We ran CCSD(T) with measured sublimation enthalpies and rev-vdW-DF2's formation energy of the solid on the reaction 5 Sc(MeCp)3(g) + 9/2 SiCl4(g) → Sc5Si3(s) + 15 cyclo[C(CH2)CHCHCHCH](g) + 3/2 SiCl2(g) + 15 HCl(g) and found that its reaction enthalpy at 298 K is 43.22 eV.

We ran ωB97M-V with measured sublimation enthalpies on the reaction MoCp(CO)2(NO)(g) + 1/12 N2H4(g) → Mo(s) + 5/6 CpH(g) + 17/6 CO(g) + 7/12 N2(g) + 1/6 H2O(g) (remark: this method missed its lab check) and found that its reaction enthalpy at 298 K is -1.05 eV.

When the reaction Ni(dmap)2(g) + 5/3 Al(CH3)3(g) → NiAl(s) + 2/3 AlH2(dmap)(g) + 4/3 CH3N(CH3)CH2C(CH3)O(g) + 5 CH3(g) (dmap: 1-dimethylamino-2-propoxide) is calculated with ωB97M(2) with measured sublimation enthalpies and rev-vdW-DF2's formation energy of the solid (remark: the same calculation in ωB97M-V missed its lab check), the reaction enthalpy at 298 K is 7.95 eV.

When the reaction Ti(N(CH3)2)3Cp(g) + 2 SiH4(g) → TiSi2(s) + CpH(g) + 3 CH3NCH2(g) + 5 H2(g) is calculated with ωB97M-V with measured sublimation enthalpies and rev-vdW-DF2's formation energy of the solid (remark: this method missed its lab check), the reaction enthalpy at 298 K is 2.82 eV.

When the reaction WH2Cp2(g) + 20 O3(g) → W(s) + 10 CO2(g) + 6 H2(g) + 20 O2(g) is calculated with CCSD(T) with measured sublimation enthalpies, the reaction enthalpy at 298 K is -74.47 eV.

When the reaction IrCp(CO)2(g) + 5/2 NH3(g) → Ir(s) + 5/2 C2H4(g) + 2 CO(g) + 5/4 H2(g) + 5/4 N2(g) is calculated with ωB97M(2) with measured sublimation enthalpies (remark: the same calculation in ωB97M-V missed its lab check), the reaction enthalpy at 298 K is 2.81 eV.

When the reaction 2 NiCp2(g) + 3/2 [AlCl3]2(g) + 13/2 H2(g) → Ni2Al3(s) + 4 CpH(g) + 9 HCl(g) is calculated with CCSD(T) with measured sublimation enthalpies and rev-vdW-DF2's formation energy of the solid, the reaction enthalpy at 298 K is 8.01 eV.

We ran ωB97M-V with measured sublimation enthalpies and rev-vdW-DF2's formation energy of the solid on the reaction Ni(CH2CHCH2)Cp(g) + 13 AlH(CH3)2(g) → NiAl3(s) + Al(CH2CHCH2)(CH3)2(g) + AlCp(g) + 8 Al(CH3)3(g) + 13/2 H2(g) (remark: this method missed its lab check) and found that its reaction enthalpy at 298 K is -7.57 eV.

We ran CCSD(T) with measured sublimation enthalpies on the reaction Ru(dmpd)2(g) + 1/2 CH3OH(g) → Ru(s) + 2 Hdmpd(g) + 1/2 CO(g) (Hdmpd: 2,4-dimethyl-1,3-pentadiene, dmpd: 2,4-dimethylpentadienyl) and found that its reaction enthalpy at 298 K is -0.47 eV.

When the reaction Ni(CH2CHCH2)Cp(g) + 88/5 O3(g) → Ni(s) + 8 CO2(g) + 17/5 H2(g) + 88/5 O2(g) + 8/5 H2O(g) is calculated with CCSD(T) with measured sublimation enthalpies, the reaction enthalpy at 298 K is -65.93 eV.

When the reaction Al(CH3CH(CH2)CH3)3(g) + Ru(CO)5(g) → RuAl(s) + 3 CH3C(CH2)CH3(g) + 5 CO(g) + 3/2 H2(g) is calculated with ωB97M-V with measured sublimation enthalpies and rev-vdW-DF2's formation energy of the solid (remark: this method missed its lab check), the reaction enthalpy at 298 K is 2.25 eV.

When MoF6 + 21/2 SiH2I2 → MoSi2 + 3/2 SiF4 + 7 SiHI3 + 7 H2, with MoSi2 solid and all other species gaseous is calculated with ωB97M-V with measured sublimation enthalpies and rev-vdW-DF2's formation energy of the solid (remark: this method missed its lab check), the reaction enthalpy at 298 K is -10.29 eV.

We ran ωB97M(2) with measured sublimation enthalpies on the reaction Pt(MeCp)(CH3)3(g) + 13 O2(g) → Pt(s) + 9 CO2(g) + 8 H2O(g) (remark: the same calculation in ωB97M-V missed its lab check) and found that its reaction enthalpy at 298 K is -57.46 eV.

When the reaction Co(iPr-amd)2(g) + 2 SiH3Cl(g) → CoSi2(s) + 4 CH3CCH(g) + 2 CH3CN(g) + 8 H2(g) + N2(g) + 2 HCl(g) (iPr-amd: N,N'-diisopropylacetamidinate) is calculated with ωB97M-V with measured sublimation enthalpies and rev-vdW-DF2's formation energy of the solid (remark: this method missed its lab check), the reaction enthalpy at 298 K is 10.89 eV.

We ran CCSD(T) with measured sublimation enthalpies on the reaction RhF6(g) + 2 NH3(g) → Rh(s) + N2(g) + 6 HF(g) and found that its reaction enthalpy at 298 K is -9.75 eV.

We ran CCSD(T) with measured sublimation enthalpies and rev-vdW-DF2's formation energy of the solid on the reaction 1/2 [ScBr3]2(g) + 5/2 SiH3N(CH3)2(g) → ScSi(s) + 5/2 CH3NCH2(g) + 3/2 SiBr2(g) + 5 H2(g) and found that its reaction enthalpy at 298 K is 6.83 eV.